ωB97M-V//ωB97X-D3(BJ) run on the gas-phase dissociative ionization e⁻ + 2-C5F8 → CF3CCCF2CF2⁺ + F + 2 e⁻, parent molecule: octafluoro-2-pentyne finished: thermochemical onset at 0 K = 14.19 eV
ωB97M-V//ωB97X-D3(BJ) run on gaseous SiF2(StBu), name: (tert-butanethiolato)difluorosilicon (remark: not checked against measurements) finished: adiabatic IE = 7.05 eV
r²SCAN+rVV10 run on (10-10) slab in vacuum with 6 cation layers cleaved from bulk wurtzite ZnO (space group P6_3mc), double-sided adsorption, 2 NH3 per side per (2×1) cell of 34 Å² (remark: not checked against measurements) finished: average metal–oxygen bond distance for surface O bonded to 4 cations = 1.98 Å, avg. Bader charge of surface O (CN = 4) = -1.27 e, average bond length d_avg between surface OH and its 3 coordinating cations = 2.05 Å, ⟨q_Bader⟩ of μ_3-OH at the surface = -0.66 e
transition-state theory on r²SCAN+rVV10 run on clean Si(001)-(2×1) apart from the reaction site, reaction Si2H5* → SiH2* + SiH3* (decomposition of an adsorbed fragment; the group's SiH3 moves to a surface Si atom that is three or more bonds from its site, and its Si atom bonds to a surface Si atom that is bonded to its site) at neighbouring atoms of two dimers in one row (Si-Si2H5 and Si-H), slab model with a 2.36 nm² lateral cell (remark: this method missed its lab check on barriers; a bare dimer is flat rather than buckled in some state; a spin crossing wasn't calculated; an unconfirmed saddle) finished: log10(k/s⁻¹) at 400 °C = 7.4, log10(k/s⁻¹) at 600 °C = 8.7, log10(k/s⁻¹) at 800 °C = 9.4, log10(k/s⁻¹) at 1000 °C = 10.0
transition-state theory on optB88-vdW//r²SCAN+rVV10 (no better than guessing on published processes) run on amorphous Si3N4 with 4.3 NH2 and 4.3 NH per 100 Å² versus amorphous SiO2 with 4.1 OH per 100 Å², initial uptake of tricarbonyl(trimethylenemethane)ruthenium after the inhibitor acetylacetone (enol) (100 Pa; a full layer wherever it stays), 10 Pa precursor partial pressure (remark: r2SCAN+rVV10 missed its lab check on sticking probabilities; first steps on ideal surfaces, not a film's selectivity; one patch of a glass that a learned potential made; the reference surface relaxed to a lower form; the slab has a lower form; this approach missed its lab check on selectivity) finished: log10[uptake rate on Si3N4 / uptake rate on SiO2] at 150 °C = -15.0
RPBE on r²SCAN+rVV10 geometries run on one Cu atom on free-standing graphene with a 21.8° tilt boundary of pentagons and heptagons (remark: not checked against measurements) finished: penetration barrier through the sheet from the landing site = 5.16 eV
DLPNO-CCSD(T)/CBS//B3LYP-D4 plus ωB97M-V/SMD solvation run on Ge-H bond breaking in GeF3-H (etchant: HF, solvent: water), 3 extra explicit H2O, [etchant] = 1 M, associative pathway (remark: this method missed its lab check; no saddle was found, so a constrained structure stands in for it) finished: G(TS1) − G(separated reactants) for Ge–O formation at 25 °C = 34.6 kJ/mol
a collision-limit estimate on ωB97M-V//PBE0-D3(BJ) run on gas-phase reaction Ga(OH)3 → Ga(OH)2 + OH (remark: not checked against measurements) finished: common logarithm of an upper bound on the high-pressure-limit rate constant in s⁻¹ at 200 °C = -28.0, common logarithm of an upper bound on the high-pressure-limit rate constant in s⁻¹ at 300 °C = -20.0, common logarithm of an upper bound on the high-pressure-limit rate constant in s⁻¹ at 400 °C = -14.3
DFT-r2SCAN run on amorphous In-Ga-Zn oxide (In:Ga:Zn = 1:1:2), O atom (bonded to 1 In and 3 Zn; 3.62 Å from the defect) at an O vacancy (charge 0; the missing O was bonded to 1 In, 1 Ga and 2 Zn; nearest metals Zn at 1.6 Å, In at 1.9 Å, Zn at 2.3 Å, Ga at 2.5 Å and Zn at 3.2 Å) (remark: such values missed their lab check; a learned potential made the glass; it may ionize in a larger cell; includes a lasting rearrangement of the glass) finished: ¹⁷O C_Q = -1.44 MHz, ηQ = 0.80
PBE0-D3(BJ) run on gaseous CH3CHNC(CH3)NC(CH2)CH3 finished: shortest C-H bond length = 1.080 Å, r_max(C–H) = 1.10 Å, d_min(C-C) = 1.330 Å, largest C-C bond distance = 1.50 Å, shortest C-N bond length = 1.260 Å, r_max(C–N) = 1.40 Å
PBEsol on HSE06 geometries run on monoclinic zirconia (P2_1/c), Ge substituting for Zr (Ge_Zr), charge +1, spin 1/2, about C1 symmetry, nucleus: Zr with 7 O at 2.02 to 2.29 Å, 2.14 Å from the atom with the most spin (remark: the isotropic part lacks core polarization) finished: ⁹¹Zr anisotropic hyperfine coupling constant b (A∥ = a + 2b) = 0.05 MHz
DD-PBE0 on HSE06 geometries run on alpha-quartz silica, Pb substituting for Si (Pb_Si), charge +1, spin 1/2, about C1 symmetry, nucleus: O with 2 Si at 1.59 to 1.64 Å, 2.54 Å from the atom with the most spin (remark: HSE06, which gave the structure, may spread the hole too far) finished: isotropic ¹⁷O HFCC = -9.76 MHz, anisotropic part b of the ¹⁷O hyperfine interaction (A∥ = a_iso + 2b) = -7.53 MHz, ¹⁷O NQCC = -5.17 MHz, spin density integrated over the atom's Voronoi cell = 0.037 electrons
harmonic transition-state theory on RPBE//rev-vdW-DF2 run on dissociative splitting of N2(ads) to 2 N(ads) over Si-terminated NiSi2 (111) (remark: the surface itself rearranges; a much lower path may exist) finished: log10 kf(200 °C) in s⁻¹ = -24.9, log10 kf(300 °C) in s⁻¹ = -19.0, log10 kf(400 °C) in s⁻¹ = -14.8, lg(k_rev/s⁻¹) at 300 °C, site-normalised, unit coverages = -0.5, log10 of the fraction of gas-phase collisions with the surface that lead to reaction at 300 °C = -32.6
dielectric-dependent range-separated hybrid r²SCAN run on isolated Sb adatom on an unsupported 1T-HfS2 monolayer (remark: a further charge may be stable) finished: lowest-energy charge state for a mid-gap Fermi level = 1 e, highest thermodynamically stable charge state = 2 e, q_min (stable charge states) = -1 e
r²SCAN with semicore states run on low-density a-InGaZnO4 (ρ = 4.75 g/cm³), Zn atom (bonded to 4 O at 1.91 to 2.01 Å), quenched sample no. 7, free of defects (remark: such values missed their lab check; a learned potential made the glass) finished: C_Q (e²qQ/h) of ⁶⁷Zn = 16.9 MHz
optB86b-vdW on r²SCAN geometries run on CoSi2 (cobalt disilicide) (Fm-3m), Li diffusion via vacancies, on the Si sublattice, in a pair with one Si vacancy (remark: the same calculation in r2SCAN missed its lab check; an upper bound; a lower path may be missing) finished: activation energy of diffusion at a fixed vacancy concentration = 1.51 eV
ωB97M-V/C-PCM//B3LYP-D4 run on solution-phase oxidation by HO2⁻ of the Si–Si linkage in Si(SiH3)3–SiH3 (a cluster mimicking silicon, with water as solvent), 1 M etchant, +3 explicit H2O, multi-step oxidation (remark: this method missed its lab check; the change with temperature is unreliable) finished: base-10 logarithm of the per-bond Eyring rate in s⁻¹ at 80 °C and an etchant concentration of 1 mol L⁻¹ = 6.7
rev-vdW-DF2 run on solid Ga(C3H9As)Cl3 (C3H9As has SMILES C[As](C)C), molecular solid, P21/m, 2 f.u. per primitive cell finished: mass per unit volume = 2.105 g cm⁻³, lattice repeat distance along the unique axis = 10.109 Å, lowest optical phonon frequency at Γ = 36 cm^-1
DFT-PBEsol run on HfO2 (Pca21), interstitial In, in the lowest form on its migration path (remark: depends on the cell's size; not checked against measurements) finished: trace of the relaxation volume tensor for q = +3, EF at the VBM = 22.9 Å3, charge-state +3 relaxation volume, Fermi level pinned to the conduction band edge = 28.4 Å3
r²SCAN ΔSCF on r²SCAN+rVV10 geometries run on Ru(0001), with a quarter layer of O in hcp hollows (2×2), C atom (bonded to 3 H and N; one of 6 alike) of intact adsorbed SiH(NMe2)3, coverage 0.99 per nm² (remark: not checked against measurements; at best metastable, as a reacted form is lower; the hole is probably overscreened in this small cell) finished: ΔBE(C 1s) vs. C bonded to 3 H and N in SiH(NMe2)3(g) (adsorbate-free surface work function added) = 0.27 eV, final-state (screening) part of the C 1s shift (relative to C bonded to 3 H and N in gaseous SiH(NMe2)3, after adding the adsorbate-free surface's work function) = -1.54 eV
HSE06+D3(BJ)//r²SCAN+rVV10 run on cluster of 6 Cu atoms on the bare InP(110) surface, most stable configuration found, no reaction with the surface (remark: the same calculation in r2SCAN+rVV10 missed its lab check; may include a change of the surface itself; an atom lies within the surface; rests on an intact structure that is metastable against reacting with the surface; the program warned about an electronic state) finished: mean adsorption energy per atom relative to free atoms (positive = exothermic) = 2.85 eV, fragmentation energy into adsorbed clusters of 4 and 2 atoms = -0.25 eV
a collision-limit estimate on ωB97M(2)//PBE0-D3(BJ) run on gas-phase reaction SnCl3(OtBu) → SnCl2(OtBu) + Cl (remark: not checked against measurements) finished: common logarithm of an upper bound on the high-pressure-limit rate constant in s⁻¹ at 200 °C = -22.2, common logarithm of an upper bound on the high-pressure-limit rate constant in s⁻¹ at 300 °C = -15.3, common logarithm of an upper bound on the high-pressure-limit rate constant in s⁻¹ at 400 °C = -10.5
r²SCAN+rVV10 run on ZrCp(NMe2)3 adsorbed on AlN(0001), with NH2 on three in four of the top Al atoms and NH3 on the rest, molecularly adsorbed at 1.00 per nm² (remark: not checked against measurements; the slab has an unscreened polarization field) finished: adsorption energy, defined as E(adsorbate/surface) − E(surface) − E(free adsorbate) = -0.80 eV
r²SCAN+rVV10 run on pristine TiN(100), reaction RuCp2 → C10H9Ru* + H* (by C-H scission, with the H going to the surface's N; RuCp2 = bis(cyclopentadienyl)ruthenium) at a full inhibitor layer of bis(dimethylamino)dimethylsilane (bound by SiMe2(NMe2)2 → SiC4H12N* + C2H6N*; 1.1 per nm²), 1.78 nm² of surface per supercell (remark: not checked against measurements; its electronic state is in doubt) finished: barrier height measured from the adsorbed state = 1.54 eV
PBEsol on rescaled r²SCAN geometries run on Rh (Fm-3m), B trapped at a vacancy, B next to 5 Rh, including the vacancy's formation, B taken from α-rhombohedral B (remark: not checked against measurements) finished: energy of solution ΔE_sol (ZPE not included) = 1.23 eV
PBE0-D3(BJ)//ωB97X-D3(BJ) run on the gas-phase dissociative ionization e⁻ + SnF2Cl → SnF2 + Cl⁺ + 2 e⁻ (remark: not checked against measurements) finished: thermochemical onset at 0 K = 14.62 eV
DFT-r2SCAN run on wurtzite gallium nitride, Ta substituting for Ga (Ta_Ga), total magnetization (μB): 0 for q = +2, 1 for q = +1 (remark: one charge would lose its carrier to a band; such barriers missed their lab check, and real ones can be far lower) finished: ΔEb for hole capture, q = +1 (classical, from potential energy curves along the configuration coordinate) = 1.40 eV
DFT-r2SCAN run on a-In–Ga–Zn–O with cation ratio In:Ga:Zn = 2:1:1, O atom (bonded to 3 In and 1 Zn; 3.39 Å from the defect) at interstitial H (charge +1; as a hydroxyl; nearest metals Ga at 2.3 Å, Zn at 2.5 Å, In at 2.7 Å, Ga at 2.7 Å and Zn at 2.8 Å) (remark: such values missed their lab check; a learned potential made the glass) finished: ¹⁷O C_Q = -1.39 MHz, ηQ = 0.31
DFT-r2SCAN run on B1 lanthanum monotelluride, at the r2SCAN equilibrium geometry (remark: without dispersion, so weakly bound layers or chains may lie too far apart) finished: product of bulk resistivity and electron mean free path, ρ₀λ, for constant mean free path = 14.1 ×10⁻¹⁶ Ω m²
harmonic transition-state theory on RPBE//rev-vdW-DF2 run on the reaction (CH3)3CN* → CH3C(CH3)CH3* + N* on Si-terminated tetragonal WSi2(112) (remark: the saddle is mainly another motion than the bond's breaking) finished: log10 kf(200 °C) in s⁻¹ = 4.2, log10 kf(300 °C) in s⁻¹ = 6.0, log10 kf(400 °C) in s⁻¹ = 7.3, lg(k_rev/s⁻¹) at 300 °C, site-normalised, unit coverages = -2.6
PBE0-D3(BJ)//ωB97X-D3(BJ) run on the gas-phase dissociative electron attachment e⁻ + AlCl3(NH3) → AlCl2(NH3) + Cl⁻ (remark: not checked against measurements) finished: thermochemical onset at 0 K = 1.69 eV
optB88-vdW//r²SCAN+rVV10 run on a-Al2O3 with an OH site density of 7.2 sites/nm², reaction [C6H4N3]* + Mo(CO)6 → [C6H4N3]Mo(CO)5* + CO at a full inhibitor layer of benzotriazole (bound by benzotriazole + OH* → C6H4N3* + H2O; 3.6 per nm²), 1.11 nm² of surface per supercell (remark: not checked against measurements; one patch of a glass that a learned potential made; the slab has a lower form) finished: apparent activation energy relative to the separated reactants = 0.94 eV, barrier height measured from the adsorbed state = 1.69 eV, energy of the adsorbed products relative to the separated reactants = 0.04 eV, overall reaction energy, separated reactants to separated products = 0.29 eV